Computed values

CaNi4Ag [#216] | DFT (r2SCAN) | average Ca Bader charge: 1.31 e | average Ni Bader charge: -0.28 e | average Ag Bader charge: -0.20 e
Ca3PdAl3Ge2 [#189] | DFT (r2SCAN) | average Ca Bader charge: 1.33 e | average Pd Bader charge: -2.48 e | average Al Bader charge: 0.86 e | average Ge Bader charge: -2.06 e
Ca2Pt3GaAl4 [#115] | DFT (r2SCAN) | average Ca Bader charge: 1.43 e | average Pt Bader charge: -2.96 e | average Ga Bader charge: -0.87 e | average Al Bader charge: 1.73 e
Sc2Pd3Cu3 [#47] | DFT (r2SCAN) | average Sc Bader charge: 1.64 e | average Pd Bader charge: -0.81 e | average Cu Bader charge: -0.28 e
Pd7Bi3 [#12] | DFT (r2SCAN) | average Pd Bader charge: -0.24 e | average Bi Bader charge: 0.57 e
Pd2RhTe2 [#72] | DFT (r2SCAN) | average Pd Bader charge: -0.12 e | average Rh Bader charge: -0.24 e | average Te Bader charge: 0.24 e
K2Cd2O3 [#14] | DFT (r2SCAN) | average K Bader charge: 0.81 e | average Cd Bader charge: 1.12 e | average O Bader charge: -1.29 e
Ca3SbAs [Cmce] | r2SCAN+rVV10 | average Ca Bader charge: 1.38 e | average Sb Bader charge: -2.06 e | average As Bader charge: -2.07 e
Li2Ba3Si2 [#57] | DFT (r2SCAN) | average Li Bader charge: 0.84 e | average Ba Bader charge: 1.08 e | average Si Bader charge: -2.46 e
La2Ni4InP3 [#115] | DFT (r2SCAN) | average La Bader charge: 1.53 e | average Ni Bader charge: -0.17 e | average In Bader charge: 0.29 e | average P Bader charge: -0.89 e
C12H12N4 [#15] | r2SCAN+rVV10 | average C Bader charge: 0.12 e | average H Bader charge: 0.19 e | average N Bader charge: -0.91 e
AgBiTeSe [#186] | r2SCAN+rVV10 | average Ag Bader charge: 0.22 e | average Bi Bader charge: 1.01 e | average Te Bader charge: -0.51 e | average Se Bader charge: -0.72 e
MgZr5In6 [C2/m] | DFT (r2SCAN) | average Mg Bader charge: 1.46 e | average Zr Bader charge: 0.86 e | average In Bader charge: -0.96 e
Y6C3Cl5 [#12] | DFT (r2SCAN) | average Y Bader charge: 1.84 e | average C Bader charge: -2.34 e | average Cl Bader charge: -0.81 e
CaLaSn6 [#123] | DFT (r2SCAN) | average Ca Bader charge: 1.33 e | average La Bader charge: 1.34 e | average Sn Bader charge: -0.45 e
Na3Ca2UO6 [#12] | r2SCAN+U | average Na Bader charge: 0.87 e | average Ca Bader charge: 1.54 e | average U Bader charge: 2.69 e | average O Bader charge: -1.39 e